Relaxed structures from a DFT study of a neutral Sb atom on Si's site in clean Si(001)-2×1, strained by +3.0% in its plane

They can include metastable forms and reference structures, such as a clean host or a free molecule. Learned potentials proposed many of the starting structures, and made any amorphous part.

A slab (H32SbSi223, net moment 1 μB), relaxed in r2SCAN+rVV10 with the first 64 atoms held:
256
Lattice="15.836 0 0 0 15.836 0 0 0 30" pbc="T T F"
H 1.154 1.98 6
H 2.805 1.98 6
H 5.113 1.98 6
H 6.764 1.98 6
H 9.072 1.98 6
H 10.723 1.98 6
H 13.031 1.98 6
H 14.682 1.98 6
H 1.154 5.939 6
H 2.805 5.939 6
H 5.113 5.939 6
H 6.764 5.939 6
H 9.072 5.939 6
H 10.723 5.939 6
H 13.031 5.939 6
H 14.682 5.939 6
H 1.154 9.898 6
H 2.805 9.898 6
H 5.113 9.898 6
H 6.764 9.898 6
H 9.072 9.898 6
H 10.723 9.898 6
H 13.031 9.898 6
H 14.682 9.898 6
H 1.154 13.857 6
H 2.805 13.857 6
H 5.113 13.857 6
H 6.764 13.857 6
H 9.072 13.857 6
H 10.723 13.857 6
H 13.031 13.857 6
H 14.682 13.857 6
Si 0 1.98 6.942
Si 3.959 1.98 6.942
Si 7.918 1.98 6.942
Si 11.877 1.98 6.942
Si 0 5.939 6.942
Si 3.959 5.939 6.942
Si 7.918 5.939 6.942
Si 11.877 5.939 6.942
Si 0 9.898 6.942
Si 3.959 9.898 6.942
Si 7.918 9.898 6.942
Si 11.877 9.898 6.942
Si 0 13.857 6.942
Si 3.959 13.857 6.942
Si 7.918 13.857 6.942
Si 11.877 13.857 6.942
Si 0 0 8.273
Si 3.959 0 8.273
Si 7.918 0 8.273
Si 11.877 0 8.273
Si 0 3.959 8.273
Si 3.959 3.959 8.273
Si 7.918 3.959 8.273
Si 11.877 3.959 8.273
Si 0 7.918 8.273
Si 3.959 7.918 8.273
Si 7.918 7.918 8.273
Si 11.877 7.918 8.273
Si 0 11.877 8.273
Si 3.959 11.877 8.273
Si 7.918 11.877 8.273
Si 11.877 11.877 8.273
Si 5.939 -0.001 9.605
Si 9.897 -0.001 9.598
Si 1.979 3.958 9.597
Si 5.938 3.958 9.605
Si 9.898 3.958 9.597
Si 13.857 3.958 9.605
Si 1.979 7.919 9.597
Si 5.938 7.919 9.605
Si 9.897 7.919 9.598
Si 13.857 7.919 9.605
Si 1.979 11.88 9.596
Si 5.939 11.879 9.605
Si 9.897 11.879 9.598
Si 13.858 11.88 9.603
Si 1.978 15.833 9.596
Si 13.858 15.834 9.603
Si 1.975 1.976 10.918
Si 5.937 1.978 10.937
Si 9.899 1.978 10.923
Si 13.861 1.976 10.932
Si 1.977 5.938 10.921
Si 5.936 5.938 10.934
Si 9.9 5.938 10.921
Si 13.859 5.938 10.935
Si 1.975 9.901 10.918
Si 5.937 9.899 10.936
Si 9.898 9.899 10.923
Si 13.861 9.901 10.932
Si 1.979 13.857 10.924
Si 5.938 13.857 10.939
Si 9.898 13.857 10.926
Si 13.858 13.857 10.938
Si 3.944 9.908 12.25
Si 0.009 1.976 12.26
Si 3.944 1.969 12.25
Si 7.926 1.975 12.259
Si 11.875 1.969 12.251
Si 0.008 5.938 12.261
Si 3.948 5.939 12.255
Si 7.926 5.938 12.253
Si 11.872 5.938 12.255
Si 0.009 9.901 12.259
Si 7.926 9.902 12.259
Si 11.875 9.908 12.25
Si 0.009 13.856 12.261
Si 3.95 13.857 12.26
Si 7.926 13.857 12.261
Si 11.87 13.858 12.26
Si 0.015 -0.002 13.591
Si 3.948 -0.001 13.592
Si 7.932 -0.001 13.594
Si 11.873 -0.001 13.593
Si 3.927 3.949 13.571
Si 11.881 3.949 13.572
Si 0.009 3.956 13.588
Si 7.927 3.961 13.583
Si 0.014 7.92 13.586
Si 3.932 7.929 13.572
Si 7.931 7.916 13.581
Si 11.886 7.928 13.571
Si 0.009 11.878 13.591
Si 3.942 11.879 13.59
Si 7.926 11.878 13.593
Si 11.866 11.88 13.59
Si 5.919 3.927 14.864
Si 9.911 3.927 14.918
Si 1.973 3.954 14.948
Si 13.857 3.953 14.896
Si 1.978 7.922 14.946
Si 5.926 7.95 14.864
Si 9.916 7.949 14.915
Si 13.865 7.922 14.893
Si 1.976 11.88 14.947
Si 5.932 11.881 14.893
Si 9.897 11.882 14.945
Si 13.854 11.88 14.896
Si 1.982 15.834 14.949
Si 5.941 15.832 14.896
Si 9.903 15.831 14.946
Si 13.864 15.834 14.897
Si 5.774 5.938 16.105
Si 5.93 1.972 16.221
Si 13.862 1.976 16.217
Si 10.056 5.939 16.181
Si 13.875 5.939 16.207
Si 5.928 9.906 16.219
Si 13.858 9.901 16.211
Si 5.938 13.856 16.22
Si 13.86 13.857 16.219
Si 1.977 1.976 16.291
Si 9.908 1.97 16.295
Si 1.958 5.939 16.284
Si 1.975 9.901 16.288
Si 9.907 9.905 16.291
Si 1.98 13.856 16.293
Si 9.901 13.856 16.294
Si 7.879 1.932 17.576
Si 3.993 1.971 17.588
Si 11.926 1.971 17.587
Si 15.799 1.978 17.588
Si 3.95 5.938 17.602
Sb 7.875 5.938 17.595
Si 11.964 5.942 17.601
Si 15.794 5.938 17.587
Si 3.99 9.905 17.586
Si 7.879 9.948 17.571
Si 11.923 9.901 17.582
Si 15.794 9.901 17.58
Si 3.999 13.857 17.586
Si 7.879 13.856 17.584
Si 11.921 13.856 17.585
Si 15.799 13.856 17.587
Si 15.772 -0.001 18.917
Si 4.024 3.948 18.919
Si 11.95 3.951 18.912
Si 15.802 3.959 18.916
Si 3.987 7.93 18.919
Si 11.913 7.93 18.918
Si 15.757 7.923 18.907
Si 4.028 11.881 18.919
Si 7.889 11.897 18.927
Si 11.945 11.876 18.912
Si 15.801 11.875 18.916
Si 3.994 15.831 18.921
Si 7.85 15.815 18.928
Si 11.91 15.831 18.919
Si 7.896 3.792 19.042
Si 7.856 8.088 19.037
Si 1.999 3.966 20.138
Si 1.943 7.923 20.119
Si 2.002 11.868 20.132
Si 9.928 11.879 20.135
Si 1.961 15.833 20.135
Si 9.878 15.83 20.138
Si 9.958 3.941 20.177
Si 9.905 7.935 20.176
Si 5.934 3.945 20.401
Si 13.879 3.967 20.36
Si 5.885 7.938 20.401
Si 13.833 7.922 20.366
Si 5.961 11.877 20.365
Si 13.876 11.867 20.355
Si 5.913 15.831 20.371
Si 13.837 15.834 20.358
Si 1.998 1.974 21.425
Si 9.909 1.955 21.447
Si 1.973 5.949 21.411
Si 9.894 5.938 21.435
Si 1.975 9.893 21.419
Si 9.911 9.92 21.447
Si 1.997 13.855 21.421
Si 9.9 13.853 21.421
Si 13.828 1.983 21.726
Si 13.848 5.945 21.742
Si 13.848 9.898 21.748
Si 5.954 13.848 21.746
Si 13.825 13.848 21.722
Si 5.947 1.967 21.765
Si 5.954 5.943 21.755
Si 5.94 9.916 21.768
Si 0.101 1.967 22.894
Si 3.841 2.071 22.938
Si 3.831 5.871 22.922
Si 11.747 5.854 22.94
Si 0.121 6.059 22.934
Si 0.12 9.781 22.94
Si 3.828 9.986 22.942
Si 3.844 13.753 22.928
Si 11.74 13.76 22.94
Si 0.098 13.863 22.889
Si 8.057 13.945 22.938
Si 8.054 1.884 22.95
Si 11.752 2.068 22.96
Si 8.054 6.029 22.95
Si 8.053 9.812 22.95
Si 11.755 9.998 22.958
Si 1.021 4.007 23.619
Si 8.924 3.956 23.627
Si 2.935 7.926 23.635
Si 10.877 7.926 23.624
Si 1.026 11.829 23.624
Si 8.928 11.88 23.633
Si 10.879 15.833 23.628
Si 3.133 15.829 23.755
Si 0.849 15.831 23.943
Si 3.239 3.978 24.249
Si 11.152 3.966 24.301
Si 0.708 7.918 24.323
Si 8.65 7.921 24.302
Si 3.241 11.871 24.278
Si 11.157 11.884 24.317
Si 8.649 15.829 24.304

A slab (H32SbSi223, net moment 1 μB), relaxed in r2SCAN+rVV10 with the first 64 atoms held:
256
Lattice="15.836 0 0 0 15.836 0 0 0 30" pbc="T T F"
H 1.154 1.98 6
H 2.805 1.98 6
H 5.113 1.98 6
H 6.764 1.98 6
H 9.072 1.98 6
H 10.723 1.98 6
H 13.031 1.98 6
H 14.682 1.98 6
H 1.154 5.939 6
H 2.805 5.939 6
H 5.113 5.939 6
H 6.764 5.939 6
H 9.072 5.939 6
H 10.723 5.939 6
H 13.031 5.939 6
H 14.682 5.939 6
H 1.154 9.898 6
H 2.805 9.898 6
H 5.113 9.898 6
H 6.764 9.898 6
H 9.072 9.898 6
H 10.723 9.898 6
H 13.031 9.898 6
H 14.682 9.898 6
H 1.154 13.857 6
H 2.805 13.857 6
H 5.113 13.857 6
H 6.764 13.857 6
H 9.072 13.857 6
H 10.723 13.857 6
H 13.031 13.857 6
H 14.682 13.857 6
Si 0 1.98 6.942
Si 3.959 1.98 6.942
Si 7.918 1.98 6.942
Si 11.877 1.98 6.942
Si 0 5.939 6.942
Si 3.959 5.939 6.942
Si 7.918 5.939 6.942
Si 11.877 5.939 6.942
Si 0 9.898 6.942
Si 3.959 9.898 6.942
Si 7.918 9.898 6.942
Si 11.877 9.898 6.942
Si 0 13.857 6.942
Si 3.959 13.857 6.942
Si 7.918 13.857 6.942
Si 11.877 13.857 6.942
Si 0 0 8.273
Si 3.959 0 8.273
Si 7.918 0 8.273
Si 11.877 0 8.273
Si 0 3.959 8.273
Si 3.959 3.959 8.273
Si 7.918 3.959 8.273
Si 11.877 3.959 8.273
Si 0 7.918 8.273
Si 3.959 7.918 8.273
Si 7.918 7.918 8.273
Si 11.877 7.918 8.273
Si 0 11.877 8.273
Si 3.959 11.877 8.273
Si 7.918 11.877 8.273
Si 11.877 11.877 8.273
Si 1.98 0 9.599
Si 5.938 0 9.606
Si 9.899 0 9.598
Si 13.857 0 9.607
Si 5.933 3.942 9.598
Si 9.902 3.943 9.59
Si 1.979 3.957 9.6
Si 13.857 3.957 9.608
Si 1.98 7.918 9.601
Si 5.941 7.918 9.604
Si 9.895 7.918 9.596
Si 13.857 7.918 9.609
Si 1.979 11.879 9.6
Si 5.933 11.894 9.598
Si 9.902 11.893 9.59
Si 13.857 11.879 9.608
Si 1.978 1.978 10.928
Si 5.935 1.974 10.945
Si 9.901 1.974 10.932
Si 13.859 1.978 10.942
Si 1.975 5.937 10.925
Si 5.907 5.924 10.917
Si 9.928 5.924 10.903
Si 13.861 5.937 10.94
Si 1.975 9.899 10.926
Si 5.907 9.912 10.917
Si 9.928 9.912 10.903
Si 13.861 9.899 10.94
Si 1.978 13.858 10.928
Si 5.935 13.862 10.946
Si 9.901 13.862 10.932
Si 13.859 13.858 10.942
Si 7.926 5.778 12.162
Si 7.926 10.057 12.162
Si 0.009 1.977 12.267
Si 3.947 1.976 12.267
Si 7.926 1.957 12.263
Si 11.873 1.976 12.267
Si 0.009 5.936 12.27
Si 3.94 5.928 12.272
Si 11.878 5.928 12.272
Si 0.008 9.899 12.27
Si 3.94 9.909 12.272
Si 11.878 9.908 12.273
Si 0.009 13.858 12.267
Si 3.947 13.861 12.267
Si 7.926 13.878 12.264
Si 11.873 13.861 12.267
Si 0.009 0 13.6
Si 3.941 0 13.601
Si 7.926 0 13.61
Si 11.865 0 13.601
Si 7.933 3.91 13.618
Si 0.015 3.956 13.598
Si 3.942 3.951 13.602
Si 11.877 3.951 13.602
Si 0.009 7.918 13.597
Si 3.893 7.918 13.587
Sb 7.928 7.918 13.614
Si 11.911 7.918 13.589
Si 0.015 11.88 13.598
Si 3.942 11.886 13.602
Si 7.933 11.926 13.618
Si 11.877 11.886 13.602
Si 5.929 0 14.906
Si 13.854 0 14.905
Si 5.932 3.95 14.906
Si 13.867 3.955 14.908
Si 13.874 7.918 14.917
Si 5.932 11.886 14.906
Si 13.867 11.881 14.908
Si 1.974 0 14.959
Si 9.899 0 14.96
Si 1.978 3.955 14.962
Si 9.913 3.95 14.96
Si 1.953 7.918 14.97
Si 5.765 7.918 15.027
Si 1.978 11.88 14.962
Si 9.914 11.886 14.961
Si 10.064 7.918 15.082
Si 5.936 1.975 16.231
Si 13.859 1.977 16.226
Si 13.862 5.933 16.228
Si 13.862 9.903 16.228
Si 5.936 13.861 16.231
Si 13.859 13.859 16.226
Si 1.978 1.977 16.304
Si 9.901 1.975 16.309
Si 1.974 5.933 16.305
Si 5.922 5.904 16.262
Si 9.916 5.904 16.342
Si 1.975 9.903 16.306
Si 5.922 9.932 16.263
Si 9.916 9.932 16.342
Si 1.978 13.859 16.304
Si 9.901 13.861 16.309
Si 3.996 1.979 17.596
Si 7.877 1.977 17.594
Si 11.924 1.978 17.597
Si 15.794 1.977 17.596
Si 3.981 5.926 17.618
Si 7.877 5.942 17.608
Si 11.94 5.925 17.618
Si 15.794 5.937 17.601
Si 3.981 9.91 17.619
Si 7.878 9.895 17.608
Si 11.94 9.91 17.619
Si 15.795 9.9 17.601
Si 3.996 13.857 17.597
Si 7.877 13.86 17.594
Si 11.924 13.857 17.597
Si 15.795 13.86 17.596
Si 4.035 0 18.923
Si 7.888 0.001 18.928
Si 11.956 0 18.924
Si 15.805 0.001 18.928
Si 3.982 3.947 18.941
Si 11.916 3.947 18.941
Si 7.842 3.953 18.926
Si 15.759 3.955 18.925
Si 4.032 7.917 18.93
Si 7.887 7.918 18.938
Si 11.957 7.917 18.931
Si 15.804 7.918 18.928
Si 3.983 11.889 18.941
Si 7.844 11.883 18.926
Si 11.917 11.889 18.941
Si 15.76 11.882 18.926
Si 2.01 0.001 20.132
Si 9.93 0.001 20.13
Si 1.941 3.953 20.14
Si 9.868 3.956 20.134
Si 2.006 7.917 20.137
Si 9.931 7.917 20.138
Si 1.943 11.883 20.142
Si 9.87 11.88 20.135
Si 5.965 0 20.373
Si 13.885 0 20.376
Si 5.911 3.957 20.377
Si 13.837 3.954 20.384
Si 5.962 7.918 20.379
Si 13.887 7.918 20.381
Si 5.912 11.879 20.377
Si 13.837 11.882 20.384
Si 1.978 1.975 21.426
Si 9.898 1.977 21.421
Si 1.978 5.936 21.422
Si 9.898 5.935 21.421
Si 1.978 9.899 21.422
Si 9.898 9.899 21.42
Si 1.978 13.863 21.426
Si 9.898 13.86 21.421
Si 5.939 1.977 21.753
Si 13.86 1.976 21.759
Si 5.938 5.937 21.753
Si 13.859 5.937 21.756
Si 5.938 9.899 21.753
Si 13.859 9.899 21.756
Si 5.939 13.859 21.753
Si 13.86 13.861 21.759
Si 3.83 1.884 22.94
Si 11.747 1.886 22.939
Si 0.132 2.069 22.947
Si 8.049 2.071 22.938
Si 0.132 5.845 22.942
Si 8.049 5.845 22.937
Si 3.828 6.031 22.938
Si 11.747 6.03 22.938
Si 3.827 9.805 22.937
Si 11.746 9.805 22.937
Si 0.132 9.992 22.942
Si 8.05 9.991 22.936
Si 0.132 13.767 22.947
Si 8.049 13.765 22.938
Si 3.83 13.952 22.939
Si 11.747 13.951 22.938
Si 8.921 0 23.64
Si 2.957 3.957 23.641
Si 10.874 3.959 23.639
Si 1.007 7.918 23.64
Si 8.923 7.917 23.634
Si 2.956 11.879 23.637
Si 10.872 11.879 23.634
Si 1.009 0 23.651
Si 3.239 0 24.296
Si 11.148 0.001 24.287
Si 0.732 3.958 24.29
Si 8.647 3.958 24.284
Si 3.233 7.918 24.288
Si 11.147 7.918 24.286
Si 0.732 11.878 24.293
Si 8.647 11.877 24.287

A slab (H32SbSi223, net moment 1 μB), relaxed in r2SCAN+rVV10 with the first 64 atoms held:
256
Lattice="15.836 0 0 0 15.836 0 0 0 30" pbc="T T F"
H 1.154 1.98 6
H 2.805 1.98 6
H 5.113 1.98 6
H 6.764 1.98 6
H 9.072 1.98 6
H 10.723 1.98 6
H 13.031 1.98 6
H 14.682 1.98 6
H 1.154 5.939 6
H 2.805 5.939 6
H 5.113 5.939 6
H 6.764 5.939 6
H 9.072 5.939 6
H 10.723 5.939 6
H 13.031 5.939 6
H 14.682 5.939 6
H 1.154 9.898 6
H 2.805 9.898 6
H 5.113 9.898 6
H 6.764 9.898 6
H 9.072 9.898 6
H 10.723 9.898 6
H 13.031 9.898 6
H 14.682 9.898 6
H 1.154 13.857 6
H 2.805 13.857 6
H 5.113 13.857 6
H 6.764 13.857 6
H 9.072 13.857 6
H 10.723 13.857 6
H 13.031 13.857 6
H 14.682 13.857 6
Si 0 1.98 6.942
Si 3.959 1.98 6.942
Si 7.918 1.98 6.942
Si 11.877 1.98 6.942
Si 0 5.939 6.942
Si 3.959 5.939 6.942
Si 7.918 5.939 6.942
Si 11.877 5.939 6.942
Si 0 9.898 6.942
Si 3.959 9.898 6.942
Si 7.918 9.898 6.942
Si 11.877 9.898 6.942
Si 0 13.857 6.942
Si 3.959 13.857 6.942
Si 7.918 13.857 6.942
Si 11.877 13.857 6.942
Si 0 0 8.273
Si 3.959 0 8.273
Si 7.918 0 8.273
Si 11.877 0 8.273
Si 0 3.959 8.273
Si 3.959 3.959 8.273
Si 7.918 3.959 8.273
Si 11.877 3.959 8.273
Si 0 7.918 8.273
Si 3.959 7.918 8.273
Si 7.918 7.918 8.273
Si 11.877 7.918 8.273
Si 0 11.877 8.273
Si 3.959 11.877 8.273
Si 7.918 11.877 8.273
Si 11.877 11.877 8.273
Si 1.979 0 9.599
Si 5.938 0 9.606
Si 9.898 0 9.598
Si 13.857 0 9.607
Si 5.933 3.942 9.598
Si 9.903 3.943 9.59
Si 1.98 3.957 9.6
Si 13.857 3.957 9.608
Si 1.979 7.918 9.601
Si 5.941 7.918 9.604
Si 9.895 7.918 9.596
Si 13.856 7.918 9.609
Si 1.98 11.88 9.6
Si 5.933 11.894 9.598
Si 9.903 11.893 9.59
Si 13.857 11.879 9.608
Si 1.978 1.978 10.928
Si 5.935 1.974 10.946
Si 9.901 1.974 10.932
Si 13.859 1.978 10.942
Si 1.975 5.937 10.925
Si 5.907 5.924 10.917
Si 9.928 5.924 10.903
Si 13.861 5.937 10.94
Si 1.975 9.899 10.925
Si 5.907 9.912 10.917
Si 9.928 9.912 10.903
Si 13.861 9.899 10.94
Si 1.977 13.858 10.928
Si 5.935 13.862 10.945
Si 9.901 13.862 10.932
Si 13.859 13.858 10.942
Si 7.926 5.777 12.162
Si 7.926 10.058 12.162
Si 0.009 1.978 12.267
Si 3.946 1.975 12.267
Si 7.926 1.958 12.264
Si 11.873 1.975 12.267
Si 0.008 5.935 12.27
Si 3.94 5.928 12.272
Si 11.878 5.929 12.273
Si 0.009 9.9 12.27
Si 3.94 9.908 12.272
Si 11.878 9.908 12.273
Si 0.009 13.858 12.267
Si 3.946 13.861 12.267
Si 7.926 13.878 12.264
Si 11.873 13.861 12.267
Si 0.015 0 13.598
Si 3.948 0 13.603
Si 7.933 0 13.609
Si 11.872 0 13.603
Si 7.926 3.91 13.62
Si 0.009 3.956 13.599
Si 3.936 3.951 13.601
Si 11.871 3.951 13.601
Si 0.015 7.918 13.595
Si 3.9 7.918 13.588
Sb 7.936 7.918 13.612
Si 11.918 7.918 13.591
Si 0.009 11.88 13.599
Si 3.936 11.886 13.6
Si 7.926 11.926 13.62
Si 11.871 11.886 13.601
Si 5.939 0 14.906
Si 13.864 0 14.905
Si 5.922 3.95 14.906
Si 13.857 3.955 14.908
Si 13.885 7.918 14.916
Si 5.922 11.886 14.906
Si 13.857 11.881 14.908
Si 1.981 0 14.959
Si 9.905 0 14.96
Si 1.971 3.956 14.962
Si 9.907 3.951 14.961
Si 1.96 7.918 14.97
Si 5.776 7.918 15.026
Si 1.971 11.881 14.962
Si 9.907 11.886 14.961
Si 10.071 7.918 15.083
Si 5.936 1.975 16.231
Si 13.859 1.977 16.226
Si 13.862 5.933 16.227
Si 13.862 9.903 16.227
Si 5.936 13.861 16.231
Si 13.859 13.859 16.226
Si 1.978 1.977 16.304
Si 9.901 1.975 16.309
Si 1.975 5.933 16.305
Si 5.922 5.904 16.262
Si 9.916 5.904 16.342
Si 1.975 9.903 16.305
Si 5.922 9.932 16.262
Si 9.916 9.932 16.342
Si 1.977 13.859 16.304
Si 9.901 13.861 16.309
Si 3.996 1.976 17.597
Si 7.877 1.98 17.595
Si 11.924 1.976 17.597
Si 15.795 1.98 17.596
Si 3.981 5.929 17.618
Si 7.877 5.939 17.608
Si 11.94 5.928 17.618
Si 15.794 5.934 17.601
Si 3.981 9.907 17.618
Si 7.877 9.898 17.608
Si 11.94 9.907 17.618
Si 15.794 9.902 17.6
Si 3.996 13.859 17.597
Si 7.877 13.856 17.595
Si 11.924 13.86 17.597
Si 15.794 13.857 17.596
Si 3.989 0 18.929
Si 7.842 0 18.923
Si 11.91 0 18.93
Si 15.759 0 18.923
Si 4.029 3.948 18.935
Si 11.962 3.947 18.936
Si 7.888 3.954 18.931
Si 15.804 3.955 18.931
Si 3.987 7.918 18.935
Si 7.842 7.918 18.932
Si 11.912 7.918 18.935
Si 15.759 7.918 18.923
Si 4.029 11.888 18.935
Si 7.888 11.882 18.931
Si 11.962 11.888 18.936
Si 15.804 11.881 18.931
Si 1.946 0 20.132
Si 9.867 0 20.131
Si 2.005 3.954 20.14
Si 9.931 3.958 20.134
Si 1.944 7.918 20.136
Si 9.87 7.918 20.136
Si 2.005 11.881 20.14
Si 9.931 11.878 20.134
Si 5.912 0 20.374
Si 13.832 0 20.377
Si 5.965 3.957 20.378
Si 13.889 3.954 20.385
Si 5.91 7.918 20.379
Si 13.834 7.918 20.38
Si 5.965 11.878 20.378
Si 13.889 11.882 20.385
Si 1.977 1.975 21.426
Si 9.897 1.978 21.421
Si 1.978 5.937 21.422
Si 9.898 5.937 21.421
Si 1.978 9.898 21.423
Si 9.898 9.899 21.421
Si 1.977 13.86 21.425
Si 9.897 13.859 21.42
Si 5.941 1.978 21.754
Si 13.858 1.976 21.76
Si 5.941 5.937 21.755
Si 13.857 5.938 21.757
Si 5.941 9.899 21.755
Si 13.857 9.898 21.757
Si 5.941 13.858 21.754
Si 13.858 13.861 21.76
Si 0.131 1.883 22.946
Si 8.051 1.885 22.939
Si 3.83 2.073 22.938
Si 11.745 2.072 22.94
Si 3.829 5.846 22.938
Si 11.745 5.846 22.94
Si 0.131 6.032 22.942
Si 8.051 6.032 22.939
Si 0.131 9.804 22.943
Si 8.051 9.804 22.939
Si 3.829 9.99 22.938
Si 11.746 9.99 22.94
Si 3.829 13.764 22.938
Si 11.745 13.765 22.939
Si 0.132 13.953 22.946
Si 8.051 13.951 22.939
Si 2.958 0.001 23.644
Si 10.87 0.001 23.642
Si 1.005 3.958 23.643
Si 8.923 3.958 23.639
Si 2.955 7.919 23.642
Si 10.871 7.919 23.641
Si 1.005 11.877 23.642
Si 8.923 11.877 23.64
Si 0.734 0 24.296
Si 8.644 -0.001 24.294
Si 3.232 3.96 24.286
Si 11.149 3.959 24.29
Si 0.729 7.918 24.292
Si 8.644 7.918 24.293
Si 3.232 11.878 24.285
Si 11.148 11.878 24.29
